Computed values

Within r2SCAN+rVV10 shifted to the HSE06 gap, Ba$_2$OIF (space group Cmme) is found to have a long-wavelength refractive index of 1.86, a high-frequency dielectric constant of 3.47, a n at 589 nm of 1.90, a long-wavelength Δn of 0.047, a birefringence Δn at 589 nm of 0.053 and a ν$_d$ of 30. Within r2SCAN shifted to the HSE06 gap, Sr2Zn2O2TeS (space group P3m1) is found to have a long-wavelength refractive index of 2.22, a high-frequency dielectric constant of 4.94, a n at 589 nm of 2.33, a long-wavelength Δn of 0.164, a birefringence Δn at 589 nm of 0.204 and a direct-transition absorption onset at α = 1 × 10⁴ cm⁻¹ of 3.36 eV. CaLaGaO$_4$ (space group Pnma) was studied in r2SCAN shifted to the HSE06 gap, where its long-wavelength refractive index equals 1.82, its high-frequency dielectric constant equals 3.30, its n at 589 nm equals 1.85, its long-wavelength Δn equals 0.007, its birefringence Δn at 589 nm equals 0.009 and its ν$_d$ equals 43. Ba2PtPuO6 (space group C2/m) was studied in r2SCAN shifted to the HSE06 gap, where its long-wavelength refractive index equals 2.71, its high-frequency dielectric constant equals 7.36, its n at 589 nm equals 2.44, its long-wavelength Δn equals 0.698, its birefringence Δn at 589 nm equals 0.624 and its direct-transition absorption onset at α = 1 × 10⁴ cm⁻¹ equals 1.14 eV.